First-principles data

crystal, case, method, remark, shortest H_ads–O_surf bond distance [angstrom]
"atomic H adsorbed on hydroxylated monoclinic HfO2(-111), with 2.3 terminal OH and 2.3 bridging OH per nm²", coverage 0.76 per nm², r2SCAN+rVV10, a bond of the surface opens, 0.96